SiC [Imm2] | PET-OMat-S (machine-learned potential) (remark: doubtful: it includes the strain energy of another functional's geometry) | formation enthalpy 0.45 eV atom⁻¹; vs lab value: SiC (cubic, beta, F-43m): formation enthalpy = -65.3 kJ/mol (298.15 K)
In4SbAs2P [P-42m], -3% biaxial strain in the (110) plane, other dimensions held | GFN1-xTB (tight binding) | E_strain -18.61 meV per atom | average in-plane stress (tensile positive) 1.904 GPa
NbTaN [P4/nmm] | r2SCAN | cell volume per atom 13.1 Å^3/atom
MgZnSe2 [R-3m], +2% uniaxial strain along [0001], other dimensions held | PBE | mean NN distance 2.724 Å | shortest bond length from Se to its first coordination sphere 2.709 Å | longest Se–neighbour distance in the first coordination sphere 2.771 Å